Relaxed structures from a DFT study of Cl substituting for Si at the metastable form of the coincidence interface of C54 TiSi2(001) with N-terminated TiN(111)

They can include metastable forms and reference structures, such as a clean host or a free molecule. Learned potentials proposed many of the starting structures, and made any amorphous part.

A periodic cell (ClN76Si79Ti97), relaxed in r2SCAN with the first 59 atoms held:
253
Lattice="11.873 4.1324 0 2.3153 12.3972 0 0.2345 0.0124 21.0248" pbc="T T T"
Ti 6.356 7.856 17.347
Ti 3.435 8.077 17.347
Ti 5.11 10.427 17.323
Ti 6.681 12.847 17.29
Ti 1.513 0.639 17.364
Ti 5.979 2.877 17.383
Ti 3.102 3.053 17.412
Ti 10.534 5.026 17.408
Ti 7.616 5.262 17.356
Ti 4.733 5.464 17.391
Ti 12.098 7.407 17.391
Ti 9.21 7.651 17.359
Ti 10.799 10.035 17.421
Ti 7.928 10.238 17.39
Ti 2.23 10.663 17.45
Ti 9.538 12.677 17.424
Ti 11.206 15.053 17.409
Ti 1.791 5.681 17.458
Ti 12.423 12.433 17.457
N 4.486 2.087 18.432
N 7.726 6.929 18.438
N 1.609 2.26 18.488
N 6.113 4.529 18.548
N 10.602 6.675 18.456
N 1.984 7.333 18.47
N 6.452 9.472 18.51
N 5.291 12.108 18.544
N 3.703 9.65 18.623
N 10.833 11.763 18.592
N 7.948 11.984 18.611
N 9.711 14.342 18.601
N 14.264 16.41 18.648
N 9.004 4.4 18.669
N 12.093 9.033 18.698
N 9.258 9.31 18.657
N 12.606 14.183 18.709
N 4.814 7.095 19.03
N 3.217 4.712 19.062
Si 6.618 12.36 19.894
Si 4.128 8.533 19.989
Ti 9.077 11.016 20.009
Ti 4.155 11.219 19.973
Si 8.97 5.514 20.142
Si 1.839 1.852 20.22
Ti 4.311 2.91 20.194
Si 4.253 5.746 20.193
Ti 6.744 7.011 20.166
Ti 11.431 7.12 20.215
Si 9.136 8.355 20.225
Si 6.536 9.832 20.239
Si 9.004 14.188 20.235
Ti 11.276 15.274 20.156
Si 6.627 4.293 20.251
Si 11.645 4.557 20.297
Si 11.561 9.672 20.328
Si 11.361 12.067 20.288
Si 13.204 13.62 20.29
Si 1.997 4.238 20.426
Ti 1.834 7.019 20.368
Ti 2.795 9.059 1.208
Ti 7.588 9.065 1.245
Si 7.558 11.802 1.218
Ti 5.25 13.244 1.188
Ti 9.984 4.94 1.296
Ti 5.231 4.981 1.293
Si 5.197 7.727 1.281
Si 9.976 10.426 1.346
Si 5.213 10.574 1.277
Si 2.768 11.77 1.292
Ti 9.94 13.195 1.253
Si 5.276 2.242 1.392
Si 0.555 2.259 1.427
Si 7.561 3.529 1.364
Si 2.888 3.576 1.412
Si 2.916 6.326 1.376
Si 7.679 6.367 1.367
Si 9.95 7.644 1.404
Si 12.349 14.665 1.352
Ti 12.398 9.079 1.46
Si 12.283 11.756 1.514
Si 5.241 6.394 3.4
Ti 5.223 9.114 3.394
Si 2.875 10.473 3.445
Si 7.64 10.486 3.386
Si 5.157 11.844 3.381
Ti 7.586 13.19 3.434
Ti 0.494 0.794 3.467
Si 2.924 2.173 3.459
Si 9.965 3.548 3.508
Si 5.244 3.557 3.488
Ti 7.651 4.939 3.472
Ti 2.876 4.962 3.515
Si 10.048 6.329 3.503
Si 2.804 7.72 3.456
Si 7.609 7.697 3.458
Si 12.336 7.658 3.542
Ti 10.001 9.069 3.501
Si 9.928 11.807 3.451
Ti 12.326 13.236 3.51
Si 9.998 14.605 3.489
Si 12.4 10.472 3.566
Si 6.369 5.743 5.429
Si 6.445 8.438 5.539
Si 3.993 9.74 5.546
Ti 6.398 11.173 5.518
Si 4.088 1.499 5.596
Ti 1.732 2.902 5.62
Si 4.124 4.32 5.603
Si 8.888 4.262 5.635
Ti 8.808 6.997 5.649
Ti 4.047 7.052 5.593
Si 1.714 8.424 5.65
Si 8.746 9.77 5.553
Ti 11.136 11.149 5.63
Si 4.082 12.566 5.551
Si 8.816 12.569 5.62
Ti 6.456 2.909 5.688
Si 1.644 5.596 5.665
Si 11.213 5.602 5.674
Si 11.183 8.41 5.683
Si 11.099 13.851 5.681
Ti 13.545 15.268 5.659
Si 1.819 1.501 7.649
Si 6.401 9.78 7.601
Ti 4.104 11.125 7.644
Ti 4.132 2.95 7.72
Si 3.836 5.646 7.698
Ti 6.349 6.968 7.673
Si 8.491 8.447 7.691
Ti 8.751 11.065 7.743
Si 11.404 4.251 7.835
Si 9.063 5.569 7.796
Ti 1.654 6.981 7.77
Ti 11.233 7.026 7.815
Si 4.111 8.384 7.817
Si 11.354 9.746 7.78
Si 6.447 12.518 7.775
Si 11.15 12.49 7.793
Ti 11.095 15.266 7.803
Si 1.682 4.217 7.914
Si 8.712 13.65 7.917
Si 13.389 13.857 7.862
Cl 6.47 4.175 8.007
Si 8.009 6.87 9.523
Si 9.687 9.329 9.458
Si 3.223 9.761 9.525
Si 5.792 10.986 9.701
Si 5.64 8.088 9.797
Ti 3.715 12.838 9.869
Ti 10.392 5.041 10.031
Ti 4.891 5.482 9.975
Si 9.391 11.886 10.002
Ti 12.43 12.512 10.032
Ti 5.99 2.809 10.062
Si 3.201 3.096 10.062
Si 1.744 5.784 10.098
Si 12.087 7.421 10.158
Si 11.186 15.06 10.303
N 6.217 9.507 10.756
N 1.671 2.423 10.918
N 3.147 4.756 10.923
N 6.116 4.502 11.144
N 4.884 7.136 11.113
N 12.344 9.004 11.058
N 10.839 11.774 11.078
N 5.2 12.061 11.069
N 4.431 2.214 11.154
N 11.834 4.122 11.161
N 8.999 4.218 11.235
N 10.753 6.714 11.192
N 7.79 6.918 11.222
N 1.87 7.254 11.168
N 9.405 9.282 11.18
N 3.465 9.686 11.234
N 8.149 11.923 11.229
N 12.443 14.132 11.223
N 9.747 14.369 11.214
Ti 3.049 1.355 12.348
Ti 7.875 8.596 12.318
Ti 6.601 11.204 12.318
Ti 7.458 3.659 12.433
Ti 9.159 5.972 12.38
Ti 6.259 6.156 12.379
Ti 3.307 6.449 12.37
Ti 10.717 8.346 12.408
Ti 4.91 8.789 12.374
Ti 2.01 8.983 12.388
Ti 12.236 10.753 12.423
Ti 9.477 10.953 12.449
Ti 3.651 11.389 12.351
Ti 8.167 13.588 12.366
Ti 12.758 15.742 12.448
Ti 4.611 3.837 12.479
Ti 1.76 4.032 12.504
Ti 12.024 5.723 12.474
Ti 10.982 13.372 12.501
N 1.525 0.659 13.626
N 5.989 2.864 13.65
N 3.11 3.053 13.644
N 4.718 5.491 13.636
N 1.833 5.685 13.649
N 9.219 7.648 13.616
N 6.34 7.861 13.585
N 3.43 8.062 13.629
N 7.935 10.232 13.603
N 5.069 10.445 13.582
N 6.688 12.846 13.608
N 10.521 5.032 13.657
N 7.641 5.267 13.664
N 12.127 7.43 13.652
N 10.825 10.011 13.688
N 2.198 10.646 13.663
N 12.415 12.4 13.668
N 9.545 12.641 13.688
N 11.194 15.043 13.698
Ti 7.71 6.921 14.846
Ti 8.06 11.902 14.835
Ti 5.172 12.103 14.825
Ti 4.481 2.16 14.866
Ti 1.623 2.351 14.891
Ti 9.02 4.305 14.901
Ti 6.109 4.531 14.929
Ti 3.239 4.744 14.914
Ti 10.63 6.703 14.896
Ti 4.844 7.107 14.856
Ti 1.952 7.304 14.924
Ti 12.217 9.085 14.911
Ti 9.328 9.315 14.872
Ti 6.447 9.51 14.862
Ti 3.572 9.72 14.869
Ti 12.579 14.061 14.934
Ti 9.687 14.321 14.919
Ti 14.195 16.462 14.92
Ti 10.951 11.688 14.963
N 2.994 1.403 16.1
N 7.509 3.582 16.144
N 12.006 5.739 16.135
N 9.123 5.976 16.133
N 6.211 6.185 16.134
N 10.718 8.385 16.144
N 7.822 8.58 16.102
N 4.958 8.769 16.089
N 6.573 11.171 16.068
N 3.706 11.372 16.138
N 8.182 13.594 16.106
N 4.599 3.809 16.151
N 1.734 4.019 16.158
N 3.334 6.39 16.169
N 2.071 8.992 16.165
N 12.325 10.75 16.197
N 9.422 10.985 16.17
N 11.057 13.376 16.178
N 12.71 15.739 16.169

A periodic cell (ClN76Si79Ti97), relaxed in r2SCAN with the first 59 atoms held:
253
Lattice="11.873 4.1324 0 2.3153 12.3972 0 0.2345 0.0124 21.0248" pbc="T T T"
Ti 6.356 7.856 17.347
Ti 3.435 8.077 17.347
Ti 5.11 10.427 17.323
Ti 6.681 12.847 17.29
Ti 1.513 0.639 17.364
Ti 5.979 2.877 17.383
Ti 3.102 3.053 17.412
Ti 10.534 5.026 17.408
Ti 7.616 5.262 17.356
Ti 4.733 5.464 17.391
Ti 12.098 7.407 17.391
Ti 9.21 7.651 17.359
Ti 10.799 10.035 17.421
Ti 7.928 10.238 17.39
Ti 2.23 10.663 17.45
Ti 9.538 12.677 17.424
Ti 11.206 15.053 17.409
Ti 1.791 5.681 17.458
Ti 12.423 12.433 17.457
N 4.486 2.087 18.432
N 7.726 6.929 18.438
N 1.609 2.26 18.488
N 6.113 4.529 18.548
N 10.602 6.675 18.456
N 1.984 7.333 18.47
N 6.452 9.472 18.51
N 5.291 12.108 18.544
N 3.703 9.65 18.623
N 10.833 11.763 18.592
N 7.948 11.984 18.611
N 9.711 14.342 18.601
N 14.264 16.41 18.648
N 9.004 4.4 18.669
N 12.093 9.033 18.698
N 9.258 9.31 18.657
N 12.606 14.183 18.709
N 4.814 7.095 19.03
N 3.217 4.712 19.062
Si 6.618 12.36 19.894
Si 4.128 8.533 19.989
Ti 9.077 11.016 20.009
Ti 4.155 11.219 19.973
Si 8.97 5.514 20.142
Si 1.839 1.852 20.22
Ti 4.311 2.91 20.194
Si 4.253 5.746 20.193
Ti 6.744 7.011 20.166
Ti 11.431 7.12 20.215
Si 9.136 8.355 20.225
Si 6.536 9.832 20.239
Si 9.004 14.188 20.235
Ti 11.276 15.274 20.156
Si 6.627 4.293 20.251
Si 11.645 4.557 20.297
Si 11.561 9.672 20.328
Si 11.361 12.067 20.288
Si 13.204 13.62 20.29
Si 1.997 4.238 20.426
Ti 1.834 7.019 20.368
Ti 2.8 9.073 1.208
Ti 7.593 9.061 1.231
Si 7.563 11.802 1.188
Ti 9.947 13.2 1.242
Ti 5.256 13.258 1.165
Ti 5.238 5.001 1.292
Ti 9.994 4.952 1.293
Si 5.204 7.71 1.299
Si 9.98 10.433 1.338
Si 5.206 10.58 1.256
Si 2.773 11.782 1.285
Si 12.349 14.678 1.349
Si 0.556 2.277 1.421
Si 5.277 2.266 1.372
Si 7.569 3.55 1.363
Si 2.904 3.614 1.393
Si 2.925 6.349 1.376
Si 7.691 6.347 1.353
Si 9.955 7.65 1.403
Ti 12.405 9.092 1.462
Si 12.291 11.767 1.513
Si 7.672 10.478 3.346
Si 5.155 11.871 3.339
Si 2.848 2.205 3.397
Si 5.241 3.591 3.45
Si 7.667 7.683 3.42
Ti 5.225 9.128 3.366
Si 2.878 10.494 3.438
Si 9.952 11.816 3.443
Ti 7.604 13.196 3.376
Si 10.018 14.601 3.45
Ti 0.491 0.811 3.456
Si 9.972 3.577 3.51
Ti 2.873 4.987 3.498
Ti 7.635 4.952 3.498
Si 10.052 6.337 3.505
Si 5.296 6.389 3.457
Si 2.818 7.732 3.458
Si 12.334 7.677 3.548
Ti 10.023 9.083 3.498
Ti 12.347 13.251 3.504
Si 12.41 10.492 3.572
Si 4.103 1.683 5.397
Si 6.478 8.319 5.409
Ti 6.427 11.195 5.409
Si 3.997 9.772 5.524
Si 4.089 12.598 5.524
Ti 1.734 2.919 5.631
Ti 6.472 2.925 5.576
Si 4.137 4.338 5.576
Si 8.873 4.261 5.632
Si 6.404 5.615 5.639
Ti 4.059 7.089 5.61
Si 8.754 9.792 5.553
Ti 11.14 11.177 5.638
Si 8.826 12.614 5.582
Si 1.67 5.623 5.668
Si 11.214 5.627 5.677
Ti 8.834 7.017 5.653
Si 1.727 8.445 5.661
Si 11.208 8.446 5.689
Si 11.113 13.874 5.661
Ti 13.559 15.289 5.653
Si 6.424 9.66 7.341
Si 6.458 12.767 7.373
Si 3.965 5.613 7.647
Ti 4.221 11.192 7.6
Si 1.866 1.461 7.688
Ti 4.082 2.939 7.69
Ti 6.382 7.084 7.711
Si 8.556 8.47 7.698
Ti 8.728 11.137 7.736
Si 11.394 4.275 7.823
Si 8.877 5.511 7.815
Ti 1.721 7 7.777
Ti 11.182 7.065 7.82
Si 11.391 9.808 7.795
Si 11.127 12.536 7.814
Si 8.725 13.923 7.788
Ti 11.128 15.273 7.809
Si 1.674 4.241 7.922
Si 6.495 4.296 7.859
Si 4.227 8.522 7.856
Si 13.398 13.871 7.859
Cl 6.547 11.258 9.139
Si 9.73 9.328 9.466
Si 3.259 9.886 9.54
Si 7.994 6.849 9.556
Ti 4.981 5.459 9.908
Si 5.715 8.133 9.944
Ti 1.394 0.484 9.988
Ti 10.387 5.049 10.025
Si 9.473 11.891 10.016
Ti 12.451 12.527 10.032
Ti 6.024 2.84 10.058
Si 3.198 3.099 10.075
Si 1.778 5.766 10.104
Si 12.07 7.433 10.166
Si 11.19 15.075 10.292
N 1.653 2.44 10.942
N 3.164 4.751 10.921
N 4.88 7.101 11.132
N 12.349 9.011 11.064
N 6.37 9.319 11.099
N 10.88 11.757 11.106
N 4.422 2.224 11.156
N 11.819 4.118 11.185
N 9 4.22 11.245
N 6.114 4.485 11.187
N 10.746 6.714 11.205
N 1.882 7.25 11.16
N 9.413 9.274 11.19
N 3.491 9.68 11.242
N 8.201 11.943 11.239
N 5.062 12.163 11.225
N 12.451 14.135 11.229
N 9.756 14.361 11.192
N 7.802 6.877 11.251
Ti 6.544 11.188 12.17
Ti 7.845 8.595 12.299
Ti 3.047 1.371 12.377
Ti 9.166 5.968 12.403
Ti 6.255 6.132 12.406
Ti 3.313 6.445 12.367
Ti 10.723 8.345 12.425
Ti 4.91 8.773 12.414
Ti 2.009 8.967 12.383
Ti 12.248 10.747 12.424
Ti 3.651 11.377 12.371
Ti 8.165 13.589 12.36
Ti 7.479 3.644 12.45
Ti 4.609 3.837 12.484
Ti 1.752 4.022 12.511
Ti 12.013 5.729 12.495
Ti 9.476 10.943 12.461
Ti 10.99 13.376 12.505
Ti 12.755 15.737 12.455
N 5.989 2.858 13.65
N 4.715 5.485 13.647
N 9.226 7.637 13.631
N 6.343 7.839 13.616
N 3.422 8.044 13.644
N 7.919 10.231 13.575
N 5.076 10.445 13.579
N 6.683 12.833 13.586
N 1.511 0.664 13.655
N 3.107 3.058 13.659
N 10.522 5.022 13.675
N 7.642 5.257 13.677
N 1.833 5.681 13.651
N 12.125 7.428 13.669
N 10.827 10.012 13.69
N 2.192 10.641 13.679
N 12.417 12.397 13.67
N 9.546 12.639 13.684
N 11.194 15.033 13.707
Ti 8.051 11.901 14.822
Ti 5.174 12.097 14.827
Ti 4.481 2.159 14.869
Ti 1.623 2.36 14.909
Ti 9.016 4.297 14.902
Ti 6.108 4.523 14.93
Ti 3.236 4.742 14.914
Ti 10.633 6.7 14.905
Ti 7.72 6.906 14.868
Ti 4.835 7.092 14.881
Ti 1.954 7.304 14.927
Ti 12.213 9.088 14.913
Ti 9.335 9.303 14.88
Ti 6.454 9.508 14.852
Ti 3.564 9.713 14.879
Ti 12.574 14.059 14.938
Ti 9.681 14.312 14.924
Ti 14.189 16.459 14.942
Ti 10.949 11.683 14.962
N 2.994 1.401 16.103
N 7.508 3.577 16.147
N 12.01 5.736 16.143
N 9.128 5.969 16.14
N 6.211 6.18 16.137
N 10.72 8.384 16.149
N 7.823 8.578 16.103
N 4.96 8.767 16.091
N 6.574 11.168 16.067
N 3.706 11.369 16.141
N 8.179 13.59 16.105
N 4.598 3.809 16.157
N 1.733 4.022 16.166
N 3.33 6.387 16.177
N 2.066 8.99 16.172
N 12.323 10.75 16.201
N 9.419 10.984 16.165
N 11.053 13.372 16.179
N 12.708 15.735 16.177

A periodic cell (ClN76Si79Ti97), relaxed in r2SCAN with the first 59 atoms held:
253
Lattice="11.873 4.1324 0 2.3153 12.3972 0 0.2345 0.0124 21.0248" pbc="T T T"
Ti 6.356 7.856 17.347
Ti 3.435 8.077 17.347
Ti 5.11 10.427 17.323
Ti 6.681 12.847 17.29
Ti 1.513 0.639 17.364
Ti 5.979 2.877 17.383
Ti 3.102 3.053 17.412
Ti 10.534 5.026 17.408
Ti 7.616 5.262 17.356
Ti 4.733 5.464 17.391
Ti 12.098 7.407 17.391
Ti 9.21 7.651 17.359
Ti 10.799 10.035 17.421
Ti 7.928 10.238 17.39
Ti 2.23 10.663 17.45
Ti 9.538 12.677 17.424
Ti 11.206 15.053 17.409
Ti 1.791 5.681 17.458
Ti 12.423 12.433 17.457
N 4.486 2.087 18.432
N 7.726 6.929 18.438
N 1.609 2.26 18.488
N 6.113 4.529 18.548
N 10.602 6.675 18.456
N 1.984 7.333 18.47
N 6.452 9.472 18.51
N 5.291 12.108 18.544
N 3.703 9.65 18.623
N 10.833 11.763 18.592
N 7.948 11.984 18.611
N 9.711 14.342 18.601
N 14.264 16.41 18.648
N 9.004 4.4 18.669
N 12.093 9.033 18.698
N 9.258 9.31 18.657
N 12.606 14.183 18.709
N 4.814 7.095 19.03
N 3.217 4.712 19.062
Si 6.618 12.36 19.894
Si 4.128 8.533 19.989
Ti 9.077 11.016 20.009
Ti 4.155 11.219 19.973
Si 8.97 5.514 20.142
Si 1.839 1.852 20.22
Ti 4.311 2.91 20.194
Si 4.253 5.746 20.193
Ti 6.744 7.011 20.166
Ti 11.431 7.12 20.215
Si 9.136 8.355 20.225
Si 6.536 9.832 20.239
Si 9.004 14.188 20.235
Ti 11.276 15.274 20.156
Si 6.627 4.293 20.251
Si 11.645 4.557 20.297
Si 11.561 9.672 20.328
Si 11.361 12.067 20.288
Si 13.204 13.62 20.29
Si 1.997 4.238 20.426
Ti 1.834 7.019 20.368
Ti 2.782 9.047 1.201
Ti 7.576 9.051 1.246
Si 7.54 11.794 1.212
Ti 5.23 13.231 1.185
Ti 9.923 13.182 1.243
Ti 9.968 4.927 1.287
Ti 5.218 4.973 1.294
Si 5.186 7.692 1.302
Si 9.963 10.429 1.331
Si 5.194 10.548 1.268
Si 2.752 11.749 1.277
Si 5.263 2.228 1.383
Si 0.536 2.259 1.409
Si 7.545 3.523 1.363
Si 2.881 3.568 1.399
Si 2.908 6.321 1.371
Si 7.667 6.349 1.368
Si 9.939 7.629 1.387
Ti 12.386 9.076 1.45
Si 12.324 14.651 1.351
Si 12.272 11.762 1.499
Ti 0.448 0.779 3.425
Si 2.862 2.166 3.448
Si 2.779 7.707 3.445
Ti 5.189 9.095 3.397
Si 2.849 10.448 3.432
Si 7.595 10.476 3.383
Si 5.14 11.827 3.361
Si 9.888 11.799 3.444
Ti 7.546 13.183 3.431
Si 9.924 3.55 3.494
Si 5.188 3.55 3.46
Ti 7.593 4.927 3.494
Ti 2.836 4.954 3.487
Si 9.992 6.316 3.48
Si 5.263 6.359 3.45
Si 7.567 7.675 3.456
Si 12.295 7.653 3.512
Ti 9.95 9.074 3.46
Si 12.344 10.477 3.539
Ti 12.302 13.223 3.505
Si 9.963 14.579 3.462
Si 6.405 8.412 5.535
Si 8.695 9.793 5.531
Ti 6.353 11.162 5.513
Si 3.977 12.443 5.46
Si 4.034 1.502 5.572
Ti 1.663 2.869 5.59
Ti 6.387 2.863 5.597
Si 8.787 4.187 5.622
Si 4.051 4.263 5.592
Si 1.606 5.618 5.597
Si 6.342 5.562 5.624
Si 11.179 5.558 5.614
Ti 4.016 7.035 5.581
Ti 8.765 6.985 5.643
Si 11.143 8.441 5.582
Si 3.95 9.707 5.554
Ti 11.098 11.138 5.636
Si 8.78 12.573 5.621
Ti 13.482 15.216 5.624
Si 1.675 8.385 5.651
Si 11.049 13.825 5.661
Si 2.071 1.235 7.482
Ti 10.786 7.046 7.568
Si 8.422 8.493 7.645
Si 6.313 9.764 7.585
Si 11.186 4.18 7.746
Si 1.752 4.342 7.68
Si 3.939 5.608 7.655
Ti 6.308 7.016 7.686
Ti 4.026 11.124 7.656
Ti 8.699 11.096 7.744
Ti 3.986 2.9 7.758
Si 6.408 4.259 7.849
Si 8.679 5.443 7.823
Ti 1.637 6.919 7.779
Si 4.051 8.354 7.827
Si 11.276 9.707 7.763
Si 6.512 12.47 7.833
Si 11.103 12.487 7.815
Si 8.67 13.888 7.833
Ti 11.063 15.224 7.806
Si 13.367 13.833 7.858
Cl 12.156 6.755 9.276
Si 9.61 9.344 9.444
Si 8.011 6.934 9.531
Si 3.191 9.735 9.542
Si 5.75 10.977 9.711
Si 5.623 8.086 9.817
Ti 4.944 5.437 9.921
Ti 1.481 0.583 9.958
Ti 10.444 5.131 10.036
Si 9.427 11.899 10.006
Ti 12.437 12.534 10.042
Ti 6.06 2.837 10.069
Si 3.209 3.026 10.187
Si 1.683 5.758 10.171
Si 11.211 15.111 10.297
N 6.21 9.514 10.754
N 3.145 4.735 10.924
N 11.87 4.139 11.145
N 4.885 7.124 11.116
N 10.862 11.781 11.093
N 5.229 12.06 11.089
N 4.502 2.206 11.194
N 1.848 2.305 11.213
N 9.019 4.241 11.246
N 6.115 4.496 11.191
N 7.769 6.917 11.233
N 1.895 7.287 11.173
N 12.339 9.14 11.23
N 9.398 9.28 11.169
N 3.479 9.701 11.247
N 8.18 11.924 11.238
N 12.46 14.157 11.225
N 9.776 14.377 11.21
N 10.585 6.63 11.338
Ti 10.794 8.309 12.27
Ti 7.887 8.585 12.333
Ti 6.629 11.193 12.324
Ti 3.119 1.332 12.407
Ti 1.736 3.979 12.434
Ti 12.063 5.771 12.43
Ti 9.113 5.956 12.432
Ti 6.245 6.158 12.387
Ti 3.307 6.454 12.37
Ti 4.918 8.794 12.379
Ti 2.022 8.999 12.396
Ti 12.268 10.773 12.448
Ti 3.669 11.404 12.352
Ti 8.21 13.583 12.38
Ti 12.787 15.768 12.435
Ti 7.47 3.65 12.463
Ti 4.622 3.831 12.503
Ti 9.5 10.948 12.454
Ti 11.001 13.391 12.504
N 1.532 0.66 13.635
N 4.714 5.489 13.645
N 12.121 7.438 13.644
N 9.232 7.652 13.612
N 6.344 7.864 13.59
N 3.438 8.064 13.63
N 7.958 10.224 13.61
N 5.084 10.446 13.587
N 6.734 12.825 13.649
N 6.001 2.858 13.665
N 3.128 3.061 13.67
N 10.53 5.026 13.669
N 7.625 5.262 13.687
N 1.849 5.681 13.656
N 10.839 10.004 13.673
N 2.21 10.66 13.668
N 12.433 12.418 13.685
N 9.572 12.634 13.697
N 11.212 15.05 13.704
Ti 8.082 11.892 14.841
Ti 5.188 12.091 14.842
Ti 4.502 2.153 14.891
Ti 1.634 2.349 14.887
Ti 9.014 4.3 14.913
Ti 6.12 4.531 14.928
Ti 3.242 4.753 14.932
Ti 10.631 6.701 14.885
Ti 7.7 6.916 14.863
Ti 4.849 7.112 14.855
Ti 1.966 7.323 14.944
Ti 12.223 9.088 14.896
Ti 9.344 9.307 14.872
Ti 6.459 9.505 14.864
Ti 3.581 9.725 14.867
Ti 12.585 14.068 14.933
Ti 9.698 14.315 14.928
Ti 14.2 16.464 14.934
Ti 10.966 11.702 14.975
N 2.998 1.402 16.104
N 12.008 5.742 16.133
N 9.126 5.976 16.134
N 6.205 6.184 16.144
N 10.724 8.383 16.141
N 7.829 8.578 16.103
N 4.963 8.771 16.091
N 6.583 11.167 16.073
N 3.71 11.373 16.14
N 8.193 13.588 16.115
N 7.508 3.578 16.152
N 4.601 3.809 16.155
N 1.737 4.018 16.16
N 3.339 6.394 16.171
N 2.075 9.002 16.171
N 12.332 10.748 16.195
N 9.437 10.978 16.173
N 11.064 13.38 16.185
N 12.713 15.744 16.174
